DFT results

formula  system  theory  remark  result
an N vacancy near the interface of Al2SiO5 on GaN(0001)  1.5 Å into the GaN from interface 1, the Ga face, (0001), of GaN against Al2SiO5, at a site bonded to 4 Ga  DFT-HSE06  one site in one model; the defect moves or rebonds away from this site; this method missed its lab check  E(+1/-1) − E_V, with E_V of GaN 3.10 eV; energy from the +1/-1 defect transition level up to the GaN CBM 0.11 eV; trap energy E_T − E_V for the +1/-1 transition, with respect to the a-Al₂SiO₅ valence band 3.89 eV; energy from the +1/-1 transition level up to the amorphous Al₂SiO₅ CBM 1.83 eV
Ge atom on the Ga site of a Ga dangling bond backed by three N, near the interface of SiO₂ on the polar faces of GaN  interface 1 (SiO₂ on Ga-polar GaN(0001)), 0.6 Å into the GaN  TASK  one site in one model; a metastable level in HSE06; the carrier is trapped on other atoms nearby; the same calculation in HSE06 missed its lab check  E(0/-1) − E_V, with E_V of GaN 2.83 eV
nitrogen-vacancy–hydrogen complex near the interface of Si₃N₄-capped polar GaN  interface 2 (Si₃N₄ on N-polar GaN(0001̄)), 6.0 Å into the GaN  TASK  one site in one model; one charge is only metastable; the same calculation in HSE06 missed its lab check  E(0/-1) − E_V, with E_V of GaN 3.39 eV
a Ga dangling bond (backed by three N) with added NH2 near the interface of HfO2 on GaN(0001)  0.7 Å into the GaN from interface 1, the Ga face, (0001), of GaN against HfO2  DFT-r2SCAN  one site in one model; one charge is only metastable; a lower structure may be missing; the passivant also bonds to other atoms; its depth differs with its charge; the same calculation in HSE06 missed its lab check  E(+1/0) − E_V, with E_V of GaN -0.27 eV
H_i near the interface of Al₀.₅Ga₀.₅N grown pseudomorphically on GaN(0001)  5.1 Å into GaN from interface 2, N face (0001̄) of GaN against Al₀.₅Ga₀.₅N, bonded to 1 N at charge +1 and to 3 Ga at charge -1  TASK  one site in one model; one charge is only metastable; its depth differs with its charge; the same calculation in HSE06 missed its lab check  E(+1/0) − E_V, with E_V of GaN 3.47 eV
•N≡Ga3 dangling bond with an added F, near the interface of Al₂O₃ on GaN(0001)  interface 2 (Al₂O₃ on N-polar GaN(0001̄)), 1.3 Å into the GaN  HISS  one site in one model; a lower structure may be missing; the passivant doesn't stay bonded at the defect; the defect moves or rebonds away from this site; the same calculation in HSE06 missed its lab check  E(0/-1) − E_V, with E_V of GaN 1.52 eV